{"formula": "polar orthorhombic (Pca21) HfO2 with Sr on 6.25% of the cation sites and compensating vacancies on 3.12% of the O sites, with the dopants filling adjacent cation planes in turn, normal to the polar phase's c axis", "case": "stress-free, Hf30Sr2O62 cell", "xc": "r2SCAN+rVV10", "mean polar off-site displacement of the anion sublattice from fluorite [Å]": 0.296}